DFT results

Task: estimate the PBEsol result for NiAuSn6Bi2 (space group C2) (-0.75% biaxial strain in the (010) plane).
Answer: volume per atom 24.4 Å3/atom

Q: What does PBEsol give for ordered In0.5Ga0.5N (space group R-3m, No. 166)?
A: The ρ is 8.050 g/cm^3, the average nearest-neighbor distance ⟨dNN⟩ is 2.188 Å, the a is 3.136 Å, the c-axis length is 15.44 Å and the average distance from the Ga site to its 6 nearest neighbors is 2.152 Å.

Task: estimate the PBEsol result for LaGeAlTiO6 (space group F-43m, No. 216).
Answer: volume per atom 11.0 Å3/atom

Q: What does PBE+D3(BJ) give for a two-dimensional structure of C?
A: The work function φ is 4.25 eV.